DFT results

Calculations on the rubidium sodium neptunium bromide RbNaNpBr$_6$ in P$\bar{3}$1c, #163 with r2SCAN+U yield an abs(C$_Q$) for Na of 0.256 MHz, a Na NQR frequency ν$_{NQR}$ (highest line) of 0.128 MHz, a V$_{zz}$ at the Br nucleus of 11.6 ×10²¹ V/m², a Br-site field-gradient asymmetry parameter of 0.40, an abs(C$_Q$) for Br of 86.8 MHz and a Br NQR frequency ν$_{NQR}$ (highest line) of 44.5 MHz. With r2SCAN, we obtain for monoclinic ScOF in P21/c an abs(C$_Q$) for O of 0.470 MHz, an O NQR frequency ν$_{NQR}$ (highest line) of 0.137 MHz, a V$_{zz}$ at the F nucleus of -3.69 ×10²¹ V/m² and a F-site field-gradient asymmetry parameter of 1. Calculations on the cesium lanthanum niobium oxide CsLaNb$_2$O$_7$ in P4/mmm, #123 with r2SCAN yield an abs(C$_Q$) for La of 18.4 MHz, a La NQR frequency ν$_{NQR}$ (highest line) of 3.95 MHz, a V$_{zz}$ at the Nb nucleus of -5.48 ×10²¹ V/m², a Nb-site field-gradient asymmetry parameter of 0.00, an abs(C$_Q$) for Nb of 42.4 MHz and a Nb NQR frequency ν$_{NQR}$ (highest line) of 7.06 MHz. With r2SCAN, we obtain for SrCaGa$_2$ intermetallic in Cmcm, #63 an abs(C$_Q$) for Ca of 1.97 MHz, a Ca NQR frequency ν$_{NQR}$ (highest line) of 0.422 MHz, a V$_{zz}$ at the Ga nucleus of -3.68 ×10²¹ V/m², a Ga-site field-gradient asymmetry parameter of 0.37, an abs(C$_Q$) for Ga of 15.2 MHz and a Ga NQR frequency ν$_{NQR}$ (highest line) of 7.77 MHz. With r2SCAN, we obtain for CaSbF$_5$ in Cc, #9 an abs(C$_Q$) for Sb of 339 MHz and a Sb NQR frequency ν$_{NQR}$ (highest line) of 98.9 MHz. Calculations on EuBrCl in Pnma with r2SCAN+rVV10 yield an abs(C$_Q$) for Br of 41.1 MHz, a Br NQR frequency ν$_{NQR}$ (highest line) of 20.5 MHz, a V$_{zz}$ at the Cl nucleus of 2.43 ×10²¹ V/m², a Cl-site field-gradient asymmetry parameter of 0.15, an abs(C$_Q$) for Cl of 4.80 MHz and a Cl NQR frequency ν$_{NQR}$ (highest line) of 2.41 MHz. Calculations on BaPd2InGa in P4/nmm with r2SCAN yield an abs(C$_Q$) for In of 43.7 MHz, an In NQR frequency ν$_{NQR}$ (highest line) of 7.28 MHz, a V$_{zz}$ at the Ga nucleus of -2.90 ×10²¹ V/m², a Ga-site field-gradient asymmetry parameter of 0.00, an abs(C$_Q$) for Ga of 12.0 MHz and a Ga NQR frequency ν$_{NQR}$ (highest line) of 6.00 MHz. With r2SCAN, we obtain for Ta$_2$Pd$_9$Cu intermetallic in P4/mmm, #123 an abs(C$_Q$) for Cu of 3.24 MHz and a Cu NQR frequency ν$_{NQR}$ (highest line) of 1.62 MHz. Calculations on MnAu$_6$Zn$_2$ intermetallic in C2/m, #12 with r2SCAN yield an abs(C$_Q$) for Zn of 7.56 MHz and a Zn NQR frequency ν$_{NQR}$ (highest line) of 2.25 MHz. With r2SCAN+U+rVV10, we obtain for RbCuAsCl$_6$ in C2, #5 an abs(C$_Q$) for Cu of 91.3 MHz, a Cu NQR frequency ν$_{NQR}$ (highest line) of 46.3 MHz, a V$_{zz}$ at the As nucleus of -3.98 ×10²¹ V/m², an As-site field-gradient asymmetry parameter of 0.34, an abs(C$_Q$) for As of 29.9 MHz and an As NQR frequency ν$_{NQR}$ (highest line) of 15.3 MHz. Calculations on Nb$_6$CrGa$_2$ intermetallic in P$\bar{6}$2m, #189 with r2SCAN yield an abs(C$_Q$) for Ga of 27.7 MHz and a Ga NQR frequency ν$_{NQR}$ (highest line) of 13.8 MHz. Calculations on Sr2MgReN4 in P21/m with r2SCAN yield an abs(C$_Q$) for Re of 679 MHz and a Re NQR frequency ν$_{NQR}$ (highest line) of 184 MHz.